DFT results

Q: What does r²SCAN give for TiGeO₄ (Cmmm) (remark: without LO-TO splitting)?
A: The maximum zone-center phonon frequency (no LO-TO splitting) is 826 cm⁻¹.

Q: What does BEEF-vdW give for CaMgGa₃ intermetallic (I4̄m2) (constrained to the CaZnGa₃ lattice)?
A: The average DOS within approximately ±0.2 eV of the Fermi level is 0.251 states/eV per atom.

Q: What does HISS+SOC give for WTiC2 (R-3m)?
A: The atomic volume is 10 A^3/atom.

Task: estimate the LDA result for the barium tin fluoride BaSnF₆ (R3̄m) (+2% [112̄0] uniaxial strain).
Answer: E_strain 1.279 meV atom⁻¹ and longitudinal stress in uniaxial tension (+) or compression (−) 1.692 GPa

Q: What does LDA give for the gold aluminum sulfide AuAlS₂ (Pccm)?
A: The mh* (harmonic average over directions) is 0.261 mₑ.

Q: What does PET-OMat-S (machine-learned potential) give for Al5P4As (I-4) (at 0.5 GPa)?
A: The atomic volume is 21 A^3/atom.

Task: estimate the PBEsol result for the scandium aluminum nitride ScAl₂N₃ (Imm2).
Answer: average electron effective mass 0.49 mₑ

Q: What does HSE06 give for the calcium molybdenum oxide Ca₃MoO₆ (R3̄)?
A: The lattice parameter along the a axis is 9.334 Å, the c-axis length is 10.95 Å, the mass density is 3.764 g/cc and the mean nearest-neighbour (NN) spacing is 2.029 Å.

Q: What does PET-OMat-S (machine-learned potential) give for TiRhZn intermetallic (C2/c)?
A: The G_VRH is 48.53 GPa, the VRH Young's modulus is 131.4 GPa, the ν_VRH is 0.354, the longitudinal acoustic velocity (polycrystalline average) is 5.146 km s⁻¹, the polycrystalline transverse sound velocity is 2.448 km s⁻¹ and the elastic Debye temperature θD is 334.1 K.

Q: What does r2SCAN+SOC give for ScRhPtAu (Pmmm)?
A: The average DOS within approximately ±0.2 eV of the Fermi level is 0.746 states/eV per atom and the Fermi velocity averaged over the Fermi surface is 3.333 10⁵ m/s.

Task: estimate the SevenNet-0 (machine-learned potential) result for In4S2Te3Se (P1) (+2% biaxial strain in the (010) plane).
Answer: E_strain 1.836 meV atom⁻¹ and half-trace of the in-plane stress tensor (compression negative) 0.457 GPa

Task: estimate the DD-RSH-CAM+SOC result for ordered PbCdSe₀.₅S₀.₅Te (Pm).
Answer: calculated lowest direct bandgap 0.639 eV

Task: estimate the PBEsol result for Y2Ag2Te (P-6m2).
Answer: wavenumber of the lowest-lying optical phonon at the Brillouin zone centre (negative if imaginary) 47.32 cm⁻¹

Task: estimate the r²SCAN result for MgCd4Se5 (I-4m2).
Answer: elastic Debye temperature θD 193.7 K

Q: What does PBEsol give for Sr2NBr (R3m)?
A: The average electron effective mass is 0.25 mₑ.

Q: What does PET-OMAD-S (machine-learned potential) give for the tantalum titanium aluminum boride TaTi₂AlB₈ (P6/mmm)?
A: The single-crystal elastic constant C44 is 92.42 GPa, the ν_VRH is 0.224, the longitudinal acoustic velocity (polycrystalline average) is 8.476 km s⁻¹, the polycrystalline transverse sound velocity is 5.054 km s⁻¹ and the elastic Debye temperature θD is 814.7 K.